Computed values

Crystal  Case  Functional  Result
K + Nb system (two neutral atoms in free space)  lowest electronic state identified  scalar-relativistic r²SCAN  HOMO energy at 2 Å -2.42 eV; HOMO energy at 2.2 Å -2.54 eV; HOMO energy at 2.4 Å -2.56 eV; HOMO energy at 2.6 Å -2.31 eV
Ag + Re system (two neutral atoms in free space)  lowest electronic state identified  scalar-relativistic r²SCAN  HOMO energy at 0.4 Å -4.95 eV; HOMO energy at 0.45 Å -4.22 eV; HOMO energy at 0.5 Å -3.96 eV; HOMO energy at 0.6 Å -4.52 eV; HOMO energy at 0.7 Å -4.73 eV; HOMO energy at 0.8 Å -4.35 eV
Co + Nb system (two neutral atoms in free space)  lowest electronic state identified  scalar-relativistic r²SCAN  HOMO energy at 1.2 Å -3.33 eV; HOMO energy at 1.3 Å -3.21 eV; HOMO energy at 1.4 Å -3.18 eV; HOMO energy at 1.5 Å -3.18 eV; HOMO energy at 1.6 Å -3.22 eV; HOMO energy at 1.8 Å -3.35 eV
K + Lu system (two neutral atoms in free space)  lowest electronic state identified  scalar-relativistic r²SCAN  HOMO energy at 1.3 Å -2.69 eV; HOMO energy at 1.4 Å -2.43 eV; HOMO energy at 1.5 Å -2.61 eV; HOMO energy at 1.6 Å -2.52 eV; HOMO energy at 1.8 Å -2.19 eV; HOMO energy at 2 Å -2.21 eV
Y + Sn system (two neutral atoms in free space)  lowest electronic state identified  scalar-relativistic r²SCAN  HOMO energy at 1.3 Å -3.60 eV; HOMO energy at 1.4 Å -3.18 eV; HOMO energy at 1.5 Å -3.78 eV; HOMO energy at 1.6 Å -3.76 eV; HOMO energy at 1.8 Å -3.79 eV; HOMO energy at 2 Å -3.90 eV
an isolated pair of neutral Xe and Re atoms  lowest electronic state found  scalar-relativistic r²SCAN  HOMO energy at 1.5 Å -4.68 eV; HOMO energy at 1.6 Å -4.16 eV; HOMO energy at 1.8 Å -3.51 eV; HOMO energy at 2 Å -3.52 eV; HOMO energy at 2.2 Å -3.91 eV; HOMO energy at 2.4 Å -4.22 eV
an isolated pair of neutral Se atoms  lowest electronic state found  scalar-relativistic r²SCAN  HOMO energy at 1.2 Å -3.57 eV; HOMO energy at 1.3 Å -3.77 eV; HOMO energy at 1.4 Å -4.01 eV; HOMO energy at 1.5 Å -4.27 eV; HOMO energy at 1.6 Å -4.54 eV; HOMO energy at 1.8 Å -5.09 eV
Ne + V system (two neutral atoms in free space)  lowest electronic state identified  scalar-relativistic r²SCAN  HOMO energy at 0.4 Å -2.84 eV; HOMO energy at 0.45 Å -4.22 eV; HOMO energy at 0.5 Å -4.09 eV; HOMO energy at 0.6 Å -3.32 eV; HOMO energy at 0.7 Å -2.71 eV; HOMO energy at 0.8 Å -4.04 eV
Na + Lu system (two neutral atoms in free space)  lowest electronic state identified  scalar-relativistic r²SCAN  HOMO energy at 0.6 Å -2.55 eV; HOMO energy at 0.7 Å -3.40 eV; HOMO energy at 0.8 Å -3.89 eV; HOMO energy at 0.9 Å -3.79 eV; HOMO energy at 1 Å -3.07 eV; HOMO energy at 1.1 Å -2.64 eV
an isolated pair of neutral He and F atoms  lowest electronic state found  scalar-relativistic r²SCAN  HOMO energy at 1.2 Å -9.63 eV; HOMO energy at 1.3 Å -10.33 eV; HOMO energy at 1.4 Å -10.38 eV; HOMO energy at 1.5 Å -10.45 eV; HOMO energy at 1.6 Å -10.52 eV; HOMO energy at 1.8 Å -10.63 eV
B + V system (two neutral atoms in free space)  lowest electronic state identified  scalar-relativistic r²SCAN  HOMO energy at 0.8 Å -1.78 eV; HOMO energy at 0.9 Å -3.35 eV; HOMO energy at 1 Å -3.96 eV; HOMO energy at 1.1 Å -3.82 eV; HOMO energy at 1.2 Å -3.78 eV; HOMO energy at 1.3 Å -3.75 eV
Mg + Si system (two neutral atoms in free space)  lowest electronic state identified  scalar-relativistic r²SCAN  HOMO energy at 0.8 Å -5.43 eV; HOMO energy at 0.9 Å -5.34 eV; HOMO energy at 1 Å -5.27 eV; HOMO energy at 1.1 Å -5.18 eV; HOMO energy at 1.2 Å -5.05 eV; HOMO energy at 1.3 Å -4.87 eV
Nb + Ba system (two neutral atoms in free space)  lowest electronic state identified  scalar-relativistic r²SCAN  HOMO energy at 0.8 Å -3.48 eV; HOMO energy at 0.9 Å -3.86 eV; HOMO energy at 1 Å -3.93 eV; HOMO energy at 1.1 Å -4.23 eV; HOMO energy at 1.2 Å -4.17 eV; HOMO energy at 1.3 Å -4.18 eV
an isolated pair of neutral Sc and Ti atoms  lowest electronic state found  scalar-relativistic r²SCAN  HOMO energy at 1.8 Å -3.04 eV; HOMO energy at 2 Å -3.04 eV
an isolated pair of neutral Li and V atoms  lowest electronic state found  scalar-relativistic r²SCAN  HOMO energy at 0.07 Å -3.21 eV; HOMO energy at 0.1 Å -3.34 eV; HOMO energy at 0.125 Å -3.99 eV; HOMO energy at 0.15 Å -3.38 eV; HOMO energy at 0.2 Å -2.77 eV; HOMO energy at 0.25 Å -2.57 eV
an isolated pair of neutral As and Cd atoms  lowest electronic state found  scalar-relativistic r²SCAN  HOMO energy at 2.2 Å -4.50 eV; HOMO energy at 2.4 Å -4.56 eV; HOMO energy at 2.6 Å -4.72 eV
La + Bi system (two neutral atoms in free space)  lowest electronic state identified  scalar-relativistic r²SCAN  HOMO energy at 0.9 Å -3.58 eV; HOMO energy at 1 Å -3.29 eV; HOMO energy at 1.1 Å -2.96 eV; HOMO energy at 1.2 Å -2.02 eV; HOMO energy at 1.3 Å -2.36 eV; HOMO energy at 1.4 Å -2.41 eV
Tc + Sn system (two neutral atoms in free space)  lowest electronic state identified  scalar-relativistic r²SCAN  HOMO energy at 0.35 Å -5.12 eV; HOMO energy at 0.4 Å -4.07 eV; HOMO energy at 0.45 Å -4.17 eV; HOMO energy at 0.5 Å -5.32 eV; HOMO energy at 0.6 Å -4.31 eV; HOMO energy at 0.7 Å -4.48 eV
an isolated pair of neutral O and Ar atoms  lowest electronic state found  scalar-relativistic r²SCAN  HOMO energy at 0.8 Å -4.71 eV; HOMO energy at 0.9 Å -5.04 eV; HOMO energy at 1 Å -5.48 eV; HOMO energy at 1.1 Å -5.88 eV; HOMO energy at 1.2 Å -6.17 eV; HOMO energy at 1.3 Å -6.36 eV
Si + Cl system (two neutral atoms in free space)  lowest electronic state identified  scalar-relativistic r²SCAN  HOMO energy at 0.125 Å -2.92 eV; HOMO energy at 0.15 Å -2.71 eV; HOMO energy at 0.2 Å -2.15 eV; HOMO energy at 0.25 Å -5.84 eV; HOMO energy at 0.3 Å -7.05 eV; HOMO energy at 0.35 Å -8.01 eV
V + Tl system (two neutral atoms in free space)  lowest electronic state identified  scalar-relativistic r²SCAN  HOMO energy at 1.3 Å -4.13 eV; HOMO energy at 1.4 Å -3.84 eV; HOMO energy at 1.5 Å -3.61 eV; HOMO energy at 1.6 Å -3.48 eV; HOMO energy at 1.8 Å -3.82 eV; HOMO energy at 2 Å -3.60 eV
H + Na system (two neutral atoms in free space)  lowest electronic state identified  scalar-relativistic r²SCAN  HOMO energy at 0.25 Å -4.63 eV; HOMO energy at 0.3 Å -4.63 eV; HOMO energy at 0.35 Å -4.62 eV; HOMO energy at 0.4 Å -4.62 eV; HOMO energy at 0.45 Å -4.61 eV; HOMO energy at 0.5 Å -4.60 eV
Zr + Os system (two neutral atoms in free space)  lowest electronic state identified  scalar-relativistic r²SCAN  HOMO energy at 0.35 Å -5.18 eV; HOMO energy at 0.4 Å -1.86 eV; HOMO energy at 0.45 Å -2.33 eV; HOMO energy at 0.5 Å -2.78 eV; HOMO energy at 0.6 Å -2.63 eV; HOMO energy at 0.7 Å -2.47 eV
Cu + Hf system (two neutral atoms in free space)  lowest electronic state identified  scalar-relativistic r²SCAN  HOMO energy at 0.8 Å -4.64 eV; HOMO energy at 0.9 Å -4.34 eV; HOMO energy at 1 Å -4.10 eV; HOMO energy at 1.1 Å -3.94 eV; HOMO energy at 1.2 Å -3.81 eV; HOMO energy at 1.3 Å -3.68 eV
H + Zn system (two neutral atoms in free space)  lowest electronic state identified  scalar-relativistic r²SCAN  HOMO energy at 1.2 Å -4.44 eV; HOMO energy at 1.3 Å -4.57 eV; HOMO energy at 1.4 Å -4.69 eV
Br + Cs system (two neutral atoms in free space)  lowest electronic state identified  scalar-relativistic r²SCAN  HOMO energy at 2.2 Å -4.19 eV; HOMO energy at 2.4 Å -4.75 eV; HOMO energy at 2.6 Å -5.02 eV
Sc + Re system (two neutral atoms in free space)  lowest electronic state identified  scalar-relativistic r²SCAN  HOMO energy at 1.3 Å -3.79 eV; HOMO energy at 1.4 Å -3.24 eV; HOMO energy at 1.5 Å -2.88 eV; HOMO energy at 1.6 Å -3.60 eV; HOMO energy at 1.8 Å -3.36 eV; HOMO energy at 2 Å -3.48 eV
Mg + Ar system (two neutral atoms in free space)  lowest electronic state identified  scalar-relativistic r²SCAN  HOMO energy at 0.9 Å -3.52 eV; HOMO energy at 1 Å -3.60 eV; HOMO energy at 1.1 Å -3.70 eV; HOMO energy at 1.2 Å -3.73 eV; HOMO energy at 1.3 Å -3.71 eV; HOMO energy at 1.4 Å -3.69 eV
Ru + La system (two neutral atoms in free space)  lowest electronic state identified  scalar-relativistic r²SCAN  HOMO energy at 0.35 Å -4.52 eV; HOMO energy at 0.4 Å -4.27 eV; HOMO energy at 0.45 Å -3.68 eV; HOMO energy at 0.5 Å -3.39 eV; HOMO energy at 0.6 Å -5.45 eV; HOMO energy at 0.7 Å -3.21 eV
Mo + Pb system (two neutral atoms in free space)  lowest electronic state identified  scalar-relativistic r²SCAN  HOMO energy at 0.9 Å -4.61 eV; HOMO energy at 1 Å -4.59 eV; HOMO energy at 1.1 Å -4.55 eV; HOMO energy at 1.2 Å -4.56 eV; HOMO energy at 1.3 Å -4.07 eV; HOMO energy at 1.4 Å -4.42 eV
Fe + Tc system (two neutral atoms in free space)  lowest electronic state identified  scalar-relativistic r²SCAN  HOMO energy at 2 Å -4.44 eV
C + Cr system (two neutral atoms in free space)  lowest electronic state identified  scalar-relativistic r²SCAN  HOMO energy at 0.35 Å -2.73 eV; HOMO energy at 0.4 Å -1.67 eV; HOMO energy at 0.45 Å -1.03 eV; HOMO energy at 0.5 Å -2.82 eV; HOMO energy at 0.6 Å -2.91 eV; HOMO energy at 0.7 Å -3.18 eV